{"compound": "orthorhombic Ba3Pt4As4", "space_group": "Immm, #71", "method": "r2SCAN", "shortest Pt–As bond length [Å]": 2.49, "shortest Ba–Pt bond length [Å]": 3.29, "shortest Ba–As bond length [Å]": 3.36}
{"compound": "tetragonal Ba2Pd4CuSn3", "space_group": "P-4m2, #115", "method": "r2SCAN", "Cu quadrupolar coupling constant CQ (absolute value) [MHz]": 11.2, "highest-frequency Cu NQR line [MHz]": 5.59}